DFT results

isotropic Eliashberg theory in PBEsol predicts that Y6Al2N [Fm-3m] has a superconducting transition temperature from isotropic Eliashberg theory of 0.3 K.
isotropic Eliashberg theory in r2SCAN gives trigonal Ca2ZnC6 [P-3m1] (spin-orbit: if heavy) a superconducting transition temperature from isotropic Eliashberg theory of 0.1 K.
isotropic Eliashberg theory in r2SCAN gives orthorhombic Nb2B [Cmcm] (spin-orbit: if heavy) a superconducting transition temperature from isotropic Eliashberg theory of 0.6 K.
Eliashberg theory (on r2SCAN's linear response, with PBEsol's spin-orbit correction) gives rhombohedral CoMoTe4 [R3m] (spin-orbit: if heavy) a superconducting transition temperature from isotropic Eliashberg theory of 3.4 K, an anisotropic Migdal–Eliashberg critical temperature Tc (r²SCAN, SOC-corrected where applicable) of 3.3 K, an electron-phonon mass enhancement parameter λ of 0.82, a r2SCAN logarithmically averaged phonon energy ħω_log, with the spin-orbit coupling correction if any of 8.2 meV, a γ (r2SCAN, with SOC correction if any) of 7.94 mJ/(mol K²) and an intrinsic London penetration depth from r²SCAN, with any correction for spin-orbit coupling of 123 nm.
isotropic Eliashberg theory in r2SCAN gives Ti2Nb2C3N [R-3m] (spin-orbit: if heavy) a superconducting transition temperature from isotropic Eliashberg theory of 8.6 K.
isotropic Eliashberg theory in r2SCAN predicts that orthorhombic YTcRu [Ima2] (spin-orbit: if heavy) has a superconducting transition temperature from isotropic Eliashberg theory of 8.2 K.
isotropic Eliashberg theory in r2SCAN gives cubic Nb5Mo3 [Im-3m] (spin-orbit: if heavy) a superconducting transition temperature from isotropic Eliashberg theory of 0.9 K.
isotropic Eliashberg theory in r2SCAN gives cubic Zr7TaN8 [Fm-3m] a superconducting transition temperature from isotropic Eliashberg theory of 17.5 K.
isotropic Eliashberg theory in r2SCAN predicts that orthorhombic ScPtAl2 [Cmcm] has a superconducting transition temperature from isotropic Eliashberg theory of 0.0 K.
isotropic Eliashberg theory in PBEsol gives rhombohedral InGeTe2 [R-3m] a superconducting transition temperature from isotropic Eliashberg theory of 4.5 K.
isotropic Eliashberg theory in r2SCAN gives monoclinic Ti2Mo2C3 [C2/m] (spin-orbit: if heavy) a superconducting transition temperature from isotropic Eliashberg theory of 0.2 K.
isotropic Eliashberg theory in r2SCAN gives In3O [P-3m1] a superconducting transition temperature from isotropic Eliashberg theory of 2.9 K.
Eliashberg theory (on r2SCAN's linear response, with PBEsol's spin-orbit correction) gives trigonal TlPb2 [P-3m1] (spin-orbit: if heavy) a superconducting transition temperature from isotropic Eliashberg theory of 7.4 K, an anisotropic Migdal–Eliashberg critical temperature Tc (r²SCAN, SOC-corrected where applicable) of 7.6 K, an electron-phonon mass enhancement parameter λ of 2.15, a r2SCAN logarithmically averaged phonon energy ħω_log, with the spin-orbit coupling correction if any of 3.9 meV, a γ (r2SCAN, with SOC correction if any) of 11.60 mJ/(mol K²) and an intrinsic London penetration depth from r²SCAN, with any correction for spin-orbit coupling of 51 nm.
isotropic Eliashberg theory in PBEsol predicts that rhombohedral Ca2Rh3In [R-3m] has a superconducting transition temperature from isotropic Eliashberg theory of 0.7 K.
isotropic Eliashberg theory in r2SCAN predicts that inverse perovskite Sc3InN has a superconducting transition temperature from isotropic Eliashberg theory of 0.0 K.
isotropic Eliashberg theory in r2SCAN gives cubic Li2NiCuH6 [Fm-3m] (spin-orbit: if heavy) a superconducting transition temperature from isotropic Eliashberg theory of 5.0 K.